Computed values

Task: estimate the rev-vdW-DF2 result for atomic N on the W(100) surface (1.2 N atoms/nm², most stable site).
Answer: N height above the topmost atoms of the clean surface 0.56 Å, shortest d(N–W) 2.17 Å and Bader charge of the nitrogen atom -1.40 e